First-principles data

Within r2SCAN+rVV10, wurtzite-type GaN with strontium substituted on 12.5% and hafnium on 12.5% of the cation sites (stress-free, Ga₃₆Sr₆Hf₆N₄₈ SQS supercell, one configuration) is found to have a mean bond distance of Sr to its bonded neighbours of 2.405 Å.
Within r2SCAN+rVV10, SrZrO₃ in the perovskite structure with 1 H_i and 1 Zr-site Al per 8 f.u. (most stable configuration found, fully relaxed cell, P1 symmetry) (remark: not checked against measurements) is found to have an average Sr–ligand bond length of 2.695 Å, a shortest bond distance involving strontium of 2.496 Å, an effective coordination number (ECN) of strontium of 8.6, a maximum displacement of strontium atoms from their ideal sites of 0.39 Å, an average Zr–ligand bond length of 2.090 Å and a shortest bond distance involving zirconium of 2.030 Å.
Within r2SCAN+rVV10, a perovskite (SrTiO₃)_8 cell with 1 O missing and Er occupying 2 of the Ti positions (most stable configuration found, fully relaxed cell, P1 symmetry) (remark: not checked against measurements) is found to have an average Sr–ligand bond length of 2.698 Å, a shortest bond distance involving strontium of 2.480 Å, an effective coordination number (ECN) of strontium of 8.9, a maximum displacement of strontium atoms from their ideal sites of 0.24 Å, an average Ti–ligand bond length of 1.912 Å and a shortest bond distance involving titanium of 1.833 Å.